DFT results

According to PBE, phosphorus at the germanium position (site 1 of 2) in C<sub>2</sub>Ge<sub>3</sub>Si<sub>5</sub> (space group C2, #5) (sublattice concentration 1/9) has an a-axis lattice constant of 11.29 Å, a b lattice parameter of 5.136 Å, a lattice constant c of 7.975 Å, an average bond length at the dopant site (2 nearest neighbors) of 1.899 Å and a change in cell volume per atom of -1.506 %.
According to PBE+rVV10L, Sr3CdIn2Al6Sb3 (space group P31m) (remark: doubtful: it includes the strain energy of another functional's geometry) has a mixing energy relative to SrInAl<sub>2</sub>Sb and SrCdAl<sub>2</sub>Sb in the P3m1 structure of 0.890 meV atom⁻¹.
According to LDA, the (11-20) surface of KCrS2 (space group R-3m) (7.2 Å film) has an ionisation energy of 3.4 eV.
At the r2SCAN level, arsenic at the germanium position in GeSiW (space group C2/m, #12) (sublattice concentration 1/12) shows an a-axis lattice constant of 8.632 Å, a b lattice parameter of 3.266 Å, a lattice constant c of 6.560 Å, an average bond length at the dopant site (10 nearest neighbors) of 2.700 Å and a change in cell volume per atom of 0.170 %.
At the r2SCAN level, a (11-20) slab of SeSn<sub>3</sub>Te<sub>2</sub> (space group P-3m1, #164) (8.9-Å-thick slab) shows an EA of 3.9 eV.
According to PBEsol, a (1 1 0) slab of IrLaP (space group I4<sub>1</sub>md, #109) (8.7-Å-thick slab) has a density of states N(E) averaged over approximately E<sub>F</sub> ± 0.2 eV of 0.526 states/eV per atom.
According to SevenNet-0 (machine-learned potential), Al4SnSiO10 (space group Amm2) has a v<sub>t</sub> (polycrystal) of 4.590 km/s and a Debye temperature (elastic) of 699.1 K.
At the r2SCAN level, iodine at the selenium position in Pb<sub>3</sub>S<sub>2</sub>Se (space group I4/mmm, #139) (sublattice concentration 1/5) shows a substitution energy of 1.0 eV.
At the revPBE level, oxygen at the nitrogen position (site 3 of 4) in CHf<sub>2</sub>N<sub>2</sub>Nb (space group Pmm2, #25) (25% O-doped) (remark: doubtful: the average over energy may be far from the value at the Fermi level itself, and can even change the other way) shows a density of states N(E) averaged over approximately E<sub>F</sub> ± 0.4 eV of 0.315 states/eV per atom.
According to PBE+D3(BJ), a free-standing 2D crystal of InSb<sub>3</sub>Se<sub>3</sub>Te<sub>3</sub> (space group Cm, #8) (1 ML) has a ΔH<sub>f</sub> of -0.1 eV per atom.
At the PBE level, neutral antisite silicon on the iridium sublattice in Co<sub>3</sub>GeIrSi<sub>3</sub> (space group R3, #146) (32-atom host supercell) shows an average outward movement of the atoms coordinating the defect site of -0.061 Å and a largest atomic shift in the host crystal of 0.322 Å.
At the PBEsol level, P substituting for S (site 4 of 6) in Be2Zn6S6TeSe (space group Pm) (1 in 12) shows a substitution energy of 1.8 eV.
In experiments on Sn (I41/amd), the work function is 4.5 eV. According to PBE, the (111) surface of Sn (space group Fm-3m) (11.2 Å film) has an electron work function of 4.1 eV.
At the PBEsol level, germanium at the silicon position in niobium disilicide (space group P3<sub>1</sub>12, #151) (sublattice concentration 1/18) shows an a-axis lattice constant of 4.777 Å, a lattice constant c of 6.583 Å, an average bond length at the dopant site (14 nearest neighbors) of 2.861 Å and a change in cell volume per atom of 0.566 %.
According to LDA, neutral antisite boron on the nitrogen sublattice in B<sub>2</sub>NP (space group R3m, #160) (28-atom host supercell) has a calculated largest E<sub>g</sub> near the Fermi energy of 0.450 eV and a calculated electronic gap between occupied and empty levels of 0.000 eV.
According to r2SCAN, a sheet of MnBiSbTe4 (space group R3m) (2 layers) has a net magnetization of 0.7 μ_B/atom.
According to PBEsol, a (11-20) slab of titanium monoxide (space group P-6m2, #187) (5.6-Å-thick slab) has a density of states N(E) averaged over approximately E<sub>F</sub> ± 0.2 eV of 0.974 states/eV per atom.
At the PBE level, a (0 1 0) slab of MoTa<sub>2</sub>W<sub>2</sub> (space group Fmm2, #42) (9.1-Å-thick slab) shows a calculated VBM–CBM gap of 0.0 eV.
According to PBE, a neutral mercury monovacancy (site 1 of 2) in CdHg<sub>2</sub>Se<sub>3</sub> (space group P3m1, #156) (24-atom host supercell) (remark: doubtful: the moment doesn't fit the electron count, so bands are partly filled on this k-mesh) has a total spin moment m<sub>s</sub> of the cell of 0.840 Bohr magnetons and a highest spin moment of any atom of 0.080 Bohr magnetons.
According to optB86b-vdW, a film with its surfaces parallel to the (11-20) planes of niobium nitride (thickness ≈ 7 Å) has a density of states N(E) averaged over approximately E<sub>F</sub> ± 0.2 eV of 0.550 states/eV per atom.
At the r2SCAN level, a (1 1 0) slab of tantalum carbide (space group F-43m, #216) (5.1-Å-thick slab) shows a mean distance to the closest neighbouring atom of 2.029 Å, a film thickness t from the outermost nuclear positions of 3.563 Å and a minimum interatomic distance of 2.008 Å.
According to r2SCAN, oxygen at the carbon position in CTaW (space group P3m1, #156) (sublattice concentration 1/9) has a density of states N(E) averaged over approximately E<sub>F</sub> ± 0.4 eV of 0.382 states/eV per atom.
At the PBE level, a neutral silicon monovacancy (next to 2 Co, 2 Ni and 6 Si) in CoNi<sub>3</sub>Si<sub>8</sub> (space group Cmmm, #65) (supercell size: 24 atoms, reference: pure elements) shows a formation enthalpy of 1.5 eV.
At the PBEsol level, erbium at the titanium position in titanium dioxide (space group Imma, #74) (1-in-10 doping, with +3% equibiaxial strain parallel to (100)) shows an a-axis lattice constant of 3.749 Å, a b lattice parameter of 3.886 Å, a lattice constant c of 9.839 Å, an average bond length at the dopant site (6 nearest neighbors) of 2.125 Å and a change in cell volume per atom of 2.026 %.